Calculated properties

Formula & Case & Method & Remark & Fragmentation energy at 0 K [eV] \\
\hline
gas-phase dissociation SiI(NMe2)2⁻ → SiI(NMe2)⁻ + NMe2 & - & ωB97M-V//ωB97X-D3(BJ) & not checked against measurements & 3.41 \\
gas-phase dissociation AlH2(NEtMe)⁺ → AlH(NEtMe) + H⁺ & - & ωB97M-V//ωB97X-D3(BJ) & not checked against measurements & 9.21 \\
the gas-phase dissociation BCl(AsH3)⁺ → B(AsH3)⁺ + Cl & - & ωB97M-V//ωB97X-D3(BJ) & not checked against measurements & 4.42 \\
gas-phase dissociation SeMe(iPr)⁺ → Se(iPr) + CH3⁺ & - & ωB97M-V//ωB97X-D3(BJ) & not checked against measurements & 4.35 \\
gas-phase dissociation AlCpCl⁺ → AlCl + Cp⁺ & - & ωB97M-V//ωB97X-D3(BJ) & not checked against measurements & 3.99 \\
fragmentation of gas-phase MoO(NH₂)⁺ to NH₂⁺ and neutral MoO & - & ωB97M-V//ωB97X-D3(BJ) & not checked against measurements & 7.58 \\
fragmentation of gaseous RhFCl₂⁺ to RhCl₂⁺ and a neutral F atom & - & ωB97M-V//ωB97X-D3(BJ) & not checked against measurements; a ground state's spin is unsure & 2.42 \\
gas-phase dissociation SiMe2Cl⁺ → SiMeCl⁺ + CH3 & - & ωB97M-V//ωB97X-D3(BJ) & not checked against measurements & 4.28 \\
the gas-phase dissociation Ga(CH2Ph)Cl2⁺ → GaCl2 + CH2Ph⁺ & - & ωB97M-V//ωB97X-D3(BJ) & not checked against measurements & 1.40 \\
gas-phase dissociation MoCl(NCMe)⁻ → MoCl⁻ + MeCN & NCMe: acetonitrile & ωB97M-V//ωB97X-D3(BJ) & not checked against measurements; spin-contaminated; a ground state's spin is unsure & 0.89 \\
gas-phase dissociation OSiMe3⁺ (rearranged) → Si(O)Me2 + CH3⁺ & parent molecule: trimethylsiloxyl radical & ωB97M-V//ωB97X-D3(BJ) & not checked against measurements & 4.90 \\
SiHF₂⁻(g) → SiF₂⁻(g) + H(g) & - & ωB97M-V//ωB97X-D3(BJ) & not checked against measurements & 3.18 \\
O⁻ + MoO(OH) dissociation channel of isolated MoO₂(OH)⁻ & - & ωB97M-V//ωB97X-D3(BJ) & not checked against measurements & 6.66 \\
gas-phase reaction Mn(CO)⁺ → Mn + CO⁺ & - & ωB97M-V//ωB97X-D3(BJ) & not checked against measurements & 7.10 \\
gas-phase dissociation BMeI2⁻ → BI2⁻ + CH3 & - & ωB97M-V//ωB97X-D3(BJ) & not checked against measurements & 3.21 \\
O⁻ + WOCl dissociation channel of isolated WO₂Cl⁻ & - & ωB97M-V//ωB97X-D3(BJ) & not checked against measurements & 8.14 \\